Cs2UCl4F2 (space group P-1) was studied in r2SCAN+U, where its volume equals 30.4 Å^3/atom.

rhombohedral zinc rhenium fluoride (ZnReF$_{6}$) (space group R-3) was studied in r²SCAN, where its formation energy from the elements equals -2.43 eV/atom.

Ca2ZrSi4O12 (space group P21/m) was studied in r²SCAN, where its elastic constant C$_{11}$ equals 129 GPa, its elastic constant C$_{12}$ equals 70.1 GPa, its elastic constant C$_{13}$ equals 56.7 GPa, its elastic constant C$_{22}$ equals 186 GPa, its elastic constant C$_{23}$ equals 62.8 GPa and its elastic constant C$_{33}$ equals 151 GPa.

triclinic Ag$_{5}$Br$_{2}$F$_{5}$ (space group P-1) was studied in r²SCAN, where its mean Bader atomic volume of silver equals 17.9 Å^3, its mean Bader atomic volume of bromine equals 27.3 Å^3 and its mean Bader atomic volume of fluorine equals 13.5 Å^3.

cubic Na$_{8}$GeP$_{4}$ (space group Fd-3m) was studied in HSE06, where its calculated direct gap E$_{g}$^dir equals 1.08 eV and its calculated band gap including spin-orbit coupling equals 1.03 eV.

rhombohedral thallium bismuth plutonium sulfide (Tl$_{3}$Bi$_{3}$PuS$_{8}$) (space group R-3m) was studied in r2SCAN+rVV10, where its volume equals 28.1 Å^3/atom.

orthorhombic cesium copper sulfide (CsCuS) (space group Pnma) was studied in r2SCAN+rVV10, where its convex hull distance ΔE$_{hull}$ equals 0.0 meV per atom, its cohesion energy equals 3.55 eV/atom and its D$_{calc}$ equals 3.87 g/cc.

Within r2SCAN shifted to the HSE06 gap, monoclinic magnesium niobium oxide (Mg$_{2}$Nb$_{2}$O$_{7}$) (space group C2/m) is found to have an index of refraction at 32° to the a-axis for a wavelength of 589 nm of 1.89, a refractive index n for 589 nm light polarised at 20° to the c axis of 1.93 and a refractive index n$_{b}$ at 589 nm of 1.98.

monoclinic barium lead fluoride (Ba$_{2}$PbF$_{8}$) (space group Cm) was studied in r²SCAN, where its electron effective mass m* equals 1.20 m_e.

Within r²SCAN, orthorhombic Na$_{2}$Au$_{2}$SeS (space group Amm2) is found to have a shortest Au–S distance of 2.31 Å, a shortest Au–Se distance of 2.43 Å, a shortest Na–Se distance of 2.88 Å and a shortest Na–S distance of 2.89 Å.

C11H11BrS3Si (space group P-1) was studied in r2SCAN+rVV10 shifted to the HSE06 gap, where its zero-frequency electronic refractive index equals 1.87, its high-frequency relative permittivity equals 3.49, its n(589 nm) equals 1.92, its long-wavelength birefringence equals 0.408, its Δn(589 nm) equals 0.467 and its ν$_{d}$ equals 21.

Within r2SCAN+rVV10, tetragonal Cs$_{3}$Rb(O$_{2}$)$_{4}$ (space group I-42m) is found to have an O–O nearest-neighbor distance of 1.33 Å, a shortest Rb–O distance of 2.84 Å and a shortest Cs–O distance of 2.98 Å.